Calculated properties

* Pd₂Tl (Pnma): r²SCAN volume 17.4 Å³ per atom
* K3CeF7 (Cm): r²SCAN volume 19.0 Å³ per atom
* Ba₂AuBi₃ (Pmm2): r2SCAN+rVV10 volume 36.2 Å³ per atom
* La5YS6 (C2/m): r²SCAN volume 24.8 Å³ per atom
* KLiB₂Br₈ (R3̄): r2SCAN+rVV10 volume 25.9 Å³ per atom
* Ti₂S₃ (R3̄): r²SCAN volume 17.7 Å³ per atom
* SrMnRhAs₂ (I4̄m2): r²SCAN volume 20.2 Å³ per atom
* Sc₅ZrCu₄ (P4/mmm): r²SCAN volume 18.3 Å³ per atom
* Mn₇BO₁₂ (I4₁/acd): r2SCAN+U volume 9.9 Å³ per atom
* C₁₆H₁₄N₄S₂ (Pc): r2SCAN+rVV10 volume 10.1 Å³ per atom
* Sr₂Ir₂Ga₃ (C2/m): r²SCAN volume 21.4 Å³ per atom
* TiWB₂ (Pmc2₁): r²SCAN volume 10.3 Å³ per atom